DFT results

La12Co6Ga in Im-3, #204 by r²SCAN -> principal component of the electric field gradient at the lanthanum site -7.11 ×10²¹ V/m², η of the EFG at La 0.99, La NQCC (absolute value) 35.4 MHz, highest-frequency La NQR line 6.79 MHz, principal component of the electric field gradient at the cobalt site -3.17 ×10²¹ V/m², η of the EFG at Co 0.08